{"compound": "Hf2Ti2C3N", "space_group": "R-3m", "system": "+1.5% uniaxial strain along [0001]", "method": "PBE", "calculated energy gap [eV]": 0.0}